Computed values

compound & symmetry & functional & result \\
\hline
PtV2Te6 & C2/m & r2SCAN+rVV10 & average volume of platinum atoms by Bader partitioning 22.9 Å^3; average volume of vanadium atoms by Bader partitioning 11.0 Å^3; average volume of tellurium atoms by Bader partitioning 30.8 Å^3 \\
VSbTe4 & C2/m & r2SCAN+rVV10 & average volume of vanadium atoms by Bader partitioning 11.8 Å^3; average volume of antimony atoms by Bader partitioning 22.9 Å^3; average volume of tellurium atoms by Bader partitioning 36.3 Å^3 \\